DFT results

According to hybrid DFT (HSE06), AuBa5Hf2O18ScSrTi2 (Cm) has a calculated band gap of 3.1 eV.
According to r2SCAN+U+rVV10, I11Mn2Rb7 (C2) (remark: the magnetic order is undecided) has a maximum on-site magnetic moment of 4.65 Bohr magnetons, a μ0M of 0.00 T and an energy change from FM to the most stable non-FM ordering of 0.0 meV per magnetic atom.
At the hybrid DFT (HSE06) level, wurtzite beryllium sulphide (P6_3mc) shows a calculated band gap of 4.7 eV. Experiment gives BeS (F-43m) a band gap of 5.5 eV.
According to DFT (r2SCAN), B4Co2Mn (Immm) has a shear modulus of 161 GPa and an elastic modulus of 403 GPa.
At the r2SCAN+rVV10 level, C4I5K4Pt2Rb5 (C2/m) shows a mean atomic volume of 37 Å^3/atom.
At the r2SCAN+U level, BiCaFeO4 (P2_1/c) shows a mean atomic volume of 15 Å^3/atom.
At the hybrid DFT (HSE06) level, Sb2B3N3Te3 (P321) shows a calculated band gap of 0.9 eV.
According to r2SCAN+rVV10, CrIr2O7 (C2/c) has a crystal density of 8.99 g/cc, a signed distance to the hull of all other phases (positive above) of 57 meV atom⁻¹, an atomisation energy per atom of 5.12 eV/atom and a Fermi-level density of states of 0.37 per eV per atom.